compound; system; functional; remark; result
a free-standing (111) film of 5 cation layers cut from monoclinic (P21/c) Hf0.5Zr0.5O2; Hf and Zr in alternate planes, with 1 × (O added as a peroxide) on each face per 49 Å² cell; r2SCAN+rVV10; not checked against measurements; "average cation Bader charge in cation layer 1 (counted from the surface with the higher vacuum level) 2.63 e; average cation Bader charge in cation layer 2 (counted from the surface with the higher vacuum level) 2.66 e; average cation Bader charge in cation layer 3 (counted from the surface with the higher vacuum level) 2.66 e; average cation Bader charge in cation layer 4 (counted from the surface with the higher vacuum level) 2.67 e; average cation Bader charge in cation layer 5 (counted from the surface with the higher vacuum level) 2.64 e"
free-standing (100) slab of polar orthorhombic (Pca21) HfO2 with 6 cation layers; polarization along c, NH3 adsorbed on both sides, 1 per side per 25 Å² surface cell; r2SCAN+rVV10; "not checked against measurements; sensitive to the arrangement of H"; "average cation Bader charge in cation layer 1 (counted from the surface with the higher vacuum level) 2.60 e; average cation Bader charge in cation layer 2 (counted from the surface with the higher vacuum level) 2.66 e; average cation Bader charge in cation layer 3 (counted from the surface with the higher vacuum level) 2.66 e; average cation Bader charge in cation layer 4 (counted from the surface with the higher vacuum level) 2.66 e; average cation Bader charge in cation layer 5 (counted from the surface with the higher vacuum level) 2.66 e; average cation Bader charge in cation layer 6 (counted from the surface with the higher vacuum level) 2.59 e"